First-principles data

## zircon-type HfSiO4
HSE results
lattice parameter a: 6.591 Å
lattice parameter c: 5.959 Å
density: 6.941 g cm⁻³
mean distance to the closest neighbouring atom: 1.705 Å
minimum first-shell coordination distance d_min of Si: 1.622 Å
distance from silicon to the furthest atom in its first coordination sphere: 1.622 Å
measured: a = 6.572, c = 5.963 Å (hafnon (zircon type), synthetic), density = 6.97 g/cm³ (zircon type (hafnon), synthetic)

## ordered In0.5Al0.5S in No. 2
GGA-PBEsol results
lattice parameter a: 5.885 Å
cell length b: 6.342 Å
lattice parameter c: 6.353 Å
density: 3.672 g cm⁻³
mean distance to the closest neighbouring atom: 2.431 Å
Al–neighbour distance averaged over the 4 closest atoms: 2.270 Å

## YZn2Ge (yttrium zinc germanide) in No. 123, (001)-plane biaxial strain: +1.6%
r²SCAN results
lattice parameter a: 4.187 Å
lattice parameter c: 4.348 Å
density: 6.368 g cm⁻³
mean distance to the closest neighbouring atom: 2.960 Å
minimum first-shell coordination distance d_min of Ge: 2.960 Å
distance from germanium to the furthest atom in its first coordination sphere: 3.018 Å

## Ni-In compound NiIn6 in No. 123
r²SCAN results
lattice parameter a: 4.422 Å
lattice parameter c: 8.388 Å
density: 7.568 g cm⁻³
mean distance to the closest neighbouring atom: 2.817 Å

## In2GaAlP4 (indium gallium aluminum phosphide) in No. 6, under uniaxial strain of -3% in the [010] direction
HSE results
lattice parameter a: 7.026 Å
cell length b: 3.898 Å
lattice parameter c: 7.045 Å
density: 4.127 g cm⁻³
mean distance to the closest neighbouring atom: 2.401 Å
minimum first-shell coordination distance d_min of Al: 2.353 Å

## Sr2PAt in R-3m
r²SCAN results
lattice parameter a: 4.558 Å
lattice parameter c: 24.04 Å
density: 4.794 g cm⁻³
mean distance to the closest neighbouring atom: 3.183 Å
Sr–neighbour distance averaged over the 3 closest atoms: 3.035 Å

## VSb4 (vanadium antimonide) in No. 15
GGA-PBEsol results
lattice parameter a: 6.328 Å
cell length b: 12.82 Å
lattice parameter c: 6.738 Å
density: 6.939 g cm⁻³
mean distance to the closest neighbouring atom: 2.630 Å
angle between the a and c axes of the conventional cell: 109.6 °

## Ti3Ta2NbC6 in P-3m1
r²SCAN results
lattice parameter a: 3.116 Å
lattice parameter c: 15.22 Å
density: 8.698 g cm⁻³
mean distance to the closest neighbouring atom: 2.194 Å

## cubic SrCl2, (111)-plane biaxial strain: -1.2%
r²SCAN results
lattice parameter a: 6.973 Å
density: 3.106 g cm⁻³
mean distance to the closest neighbouring atom: 3.007 Å
minimum first-shell coordination distance d_min of Cl: 3.007 Å
distance from chlorine to the furthest atom in its first coordination sphere: 3.057 Å
ε_⊥ (normal to the (111) plane): 1.519 %
measured: unstrained SrCl2 (CaF2 type, Fm-3m): a = 6.99 Å; unstrained SrCl2 (fluorite, Fm-3m): density = 3.052 g/cm³ (300 K, X-ray density)

## Co-Sn compound CoSn2 in No. 140, under uniaxial strain of -3% in the [110] direction
r²SCAN results
lattice parameter a: 6.241 Å
lattice parameter c: 5.475 Å
density: 9.237 g cm⁻³
mean distance to the closest neighbouring atom: 2.688 Å
minimum first-shell coordination distance d_min of Co: 2.669 Å
distance from cobalt to the furthest atom in its first coordination sphere: 2.737 Å
measured: unstrained CoSn2 (CuAl2 type, I4/mcm): a = 6.36, c = 5.45 Å (X-ray diffraction)

## ordered NbAs0.125P0.875 in No. 35, 3 GPa
r²SCAN results
lattice parameter a: 6.673 Å
cell length b: 6.694 Å
lattice parameter c: 11.40 Å
density: 6.748 g cm⁻³
mean distance to the closest neighbouring atom: 2.530 Å
minimum first-shell coordination distance d_min of P: 2.523 Å

## Ti4N (titanium nitride) in No. 65
r²SCAN results
lattice parameter a: 6.927 Å
cell length b: 6.975 Å
lattice parameter c: 3.017 Å
density: 4.681 g cm⁻³
mean distance to the closest neighbouring atom: 2.063 Å